Computed values

Task: estimate the DFT-r2SCAN result for Li$_2$MgPuSe$_4$ (space group P2/m).
Answer: separation of the two highest valence bands in the VBM spin channel 0.01 eV

Task: estimate the DFT-r2SCAN result for CrHgO$_6$Se (space group C2).
Answer: separation of the two highest valence bands in the VBM spin channel 0.05 eV

Task: estimate the DFT-r2SCAN result for K$_2$O$_{12}$Os$_3$W (space group Cm).
Answer: separation of the two highest valence bands in the VBM spin channel 0.01 eV

Q: What does r2SCAN+rVV10 give for Bi$_2$Na$_3$Se$_6$U (space group C2/m)?
A: The separation of the two highest valence bands in the VBM spin channel is 0.02 eV.

Task: estimate the r2SCAN+rVV10 result for RbOsBr6 (space group R-3m).
Answer: separation of the two highest valence bands in the VBM spin channel 0.29 eV

Task: estimate the r2SCAN+rVV10 result for K2Pa2NpSe6 (space group C2/m).
Answer: separation of the two highest valence bands in the VBM spin channel 0.03 eV

Task: estimate the r2SCAN+rVV10 result for Li$_2$PaSe$_6$Y$_2$ (space group C2/m).
Answer: separation of the two highest valence bands in the VBM spin channel 1.62 eV and E$_{VBM}$ − E$_{VBM}$(opposite spin) 1.55 eV

Q: What does r2SCAN+rVV10 give for CsFeS$_3$Y (space group P2$_1$/m)?
A: The separation of the two highest valence bands in the VBM spin channel is 0.65 eV.

Q: What does DFT-r2SCAN give for Cu$_2$DyGdO$_4$ (space group P$\bar{3}$m1)?
A: The separation of the two highest valence bands in the VBM spin channel is 0.00 eV.

Task: estimate the r2SCAN+U result for Cu$_2$F$_{12}$Ra$_2$V (space group P$\bar{1}$).
Answer: separation of the two highest valence bands in the VBM spin channel 0.03 eV

Task: estimate the r2SCAN+U+rVV10 result for Ag$_2$Br$_8$Mn$_3$ (space group R$\bar{3}$m).
Answer: separation of the two highest valence bands in the VBM spin channel 0.00 eV

Task: estimate the r2SCAN+U result for CrLa$_2$MgO$_6$ (space group P$\bar{1}$).
Answer: separation of the two highest valence bands in the VBM spin channel 0.00 eV